Calculated properties

| Crystal | Space group | System | Theory | Result |
|---|---|---|---|---|
| NbTaSTe3 | P3m1 | - | rev-vdW-DF2 | density of states within about 0.2 eV of the Fermi level 1.111 states/eV per atom |
| PdIrSi2 | Pmc21, orthorhombic | - | DFT (LDA) | density of states within about 0.2 eV of the Fermi level 0.205 states/eV per atom |
| GdYGe2 | Amm2 | +1% biaxial strain in the (100) plane | DFT-PBEsol | density of states within about 0.2 eV of the Fermi level 0.565 states/eV per atom; mean Fermi velocity 4.024 10⁵ m/s; spin polarisation near the Fermi level -12.85 %; largest spin moment on one atom 6.997 μB; energy relative to the unstrained cell 2.381 meV/atom; mean in-plane stress, positive in tension 1.726 GPa |
| Pt2SrBaAs2 | P-3m1, trigonal | -3% strain along [11-20], no Poisson relaxation | DFT-PBEsol | density of states within about 0.2 eV of the Fermi level 0.605 states/eV per atom; energy relative to the unstrained cell 11.60 meV/atom; uniaxial stress, positive in tension -5.101 GPa |
| HfMoCN | R3m | on the lattice of TiMoCN | DFT (LDA) | density of states within about 0.2 eV of the Fermi level 0.340 states/eV per atom; mean Fermi velocity 5.865 10⁵ m/s |
| SbTaC2 | P3m1, trigonal | - | DFT-r2SCAN | density of states within about 0.2 eV of the Fermi level 0.422 states/eV per atom |
| A15 V3Ge | Pm-3n | - | DFT-r2SCAN | density of states within about 0.2 eV of the Fermi level 1.409 states/eV per atom |
| In2Cu | Fm-3m | -0.8% uniaxial strain along [001] | DFT-PBEsol | density of states within about 0.2 eV of the Fermi level 0.335 states/eV per atom; mean Fermi velocity 12.71 10⁵ m/s; energy relative to the unstrained cell 0.533 meV/atom; uniaxial stress, positive in tension -0.935 GPa |